Calculated properties

a-InGaZnO4, In atom (neighbours O at 2.08, 2.11, 2.12, 2.19 and 2.27 Å; nearest metal Ga at 2.93 Å; 5.14 Å from the defect) at an O vacancy (charge +1; the missing O was bonded to 1 In, 2 Ga and 1 Zn; nearest metals Ga at 2.0 Å, In at 2.4 Å, Ga at 2.5 Å, Ga at 2.8 Å and Zn at 2.9 Å) by HSE06 on r2SCAN geometries (remark: not checked against measurements; a learned potential made the glass; it may ionize in a larger cell; this method's Ga and In couplings were 30 to 70% too small in two measured radicals; the isotropic part lacks core polarization; this form is never the stable one in HSE06) → Fermi contact term for ¹¹⁵In 124 MHz, A_min(¹¹⁵In) (hyperfine principal value of smallest magnitude) 119 MHz, principal ¹¹⁵In hyperfine coupling constant of intermediate magnitude 120 MHz, principal value of A(¹¹⁵In) with the largest magnitude 132 MHz